Computed values

## SrLa2Cu2ZnTe3Se3 (Cm), (010) surface
r2SCAN+rVV10 results
surface energy per unit area: 0.58 J/m²

## InAl3N4 (Pmn21), (210) surface
DFT-r2SCAN results
surface energy per unit area: 2.06 J/m²

## Mn2Ni3Ga(10-10) slab (#194)
DFT-r2SCAN results
surface energy per unit area: 2.02 J/m²

## Sr2PtO4(10-10) slab (#189)
DFT-r2SCAN results
surface energy per unit area: 1.10 J/m²

## LaIr2InN(001) slab (#63)
DFT-r2SCAN results
remark: perhaps lowered by a distortion
surface energy per unit area: 1.07 J/m²

## KPtGa4Ge2(101) slab (#25)
r2SCAN+rVV10 results
surface energy per unit area: 0.79 J/m²

## LaY2Ag3F12 (P3), (01-12) surface
DFT-r2SCAN results
surface energy per unit area: 0.62 J/m²

## CaAl2O4(102) slab (#11)
DFT-r2SCAN results
surface energy per unit area: 1.31 J/m²

## cubic SnWO4(211) slab
DFT-PBEsol results
surface energy per unit area: 0.27 J/m²

## TlBa2TaO6(3-1-21) slab (#148)
DFT-r2SCAN results
remark: may be polar
surface energy per unit area: 1.13 J/m²

## TiF4(01-1) slab (#1)
r2SCAN+U+rVV10 results
surface energy per unit area: 0.33 J/m²

## MgZrRh2 (P4/mmm), (102) surface
DFT-r2SCAN results
surface energy per unit area: 1.77 J/m²

## Lu2CdSe4(121) slab (#74)
r2SCAN+rVV10 results
surface energy per unit area: 0.67 J/m²

## SrHgCd2GeS6(001) slab (#9)
DFT-r2SCAN results
surface energy per unit area: 0.43 J/m²

## Mg4BeGa4(114) slab (#12)
DFT-r2SCAN results
remark: perhaps lowered by a distortion
surface energy per unit area: 0.80 J/m²

## CaRhSi(001) slab (#129)
DFT-r2SCAN results
surface energy per unit area: 0.51 J/m²

## Ti3SiO(010) slab (#63)
DFT-r2SCAN results
surface energy per unit area: 2.03 J/m²

## Ca3V2O8 (R-3m), (11-23) surface
r2SCAN+rVV10 results
surface energy per unit area: 0.82 J/m²

## CsBa2LaGe4 (Pmmn), (001) surface
DFT-r2SCAN results
surface energy per unit area: 0.06 J/m²

## Y6Pt7Ag (R-3), (3-1-21) surface
DFT-r2SCAN results
remark: perhaps lowered by a distortion
surface energy per unit area: 1.30 J/m²

## LiCoGa2(110) slab (#225)
r2SCAN+rVV10 results
surface energy per unit area: 1.27 J/m²

## Sc7ZrV7O28(CO4) (#42), (110) facet
DFT-r2SCAN results
surface energy per unit area: 0.89 J/m²

## NaTh2Ga2Ge2N2(0001) slab (#164)
r2SCAN+rVV10 results
surface energy per unit area: 0.33 J/m²

## TbCuS2 (P21/c), (102) surface
r2SCAN+rVV10 results
surface energy per unit area: 0.71 J/m²